Calculated properties

We ran PBEsol on r2SCAN+rVV10 geometries on a freestanding HfO₂ membrane with (001) faces and 6 cation layers, derived from the monoclinic P21/c polymorph (Nd-doped on Hf sites in a 2×1 cell, 2 Nd and 1 O vacancy per 53 Å² cell, bare, dopants in the outermost cation layer) (remark: the same calculation in r2SCAN+rVV10 missed its lab check; includes a lasting rearrangement of the host; the doped film is only metastable with the dopants in the middle) and found that its segregation energy from the film's middle (negative if favorable) is -1.474 eV per Nd.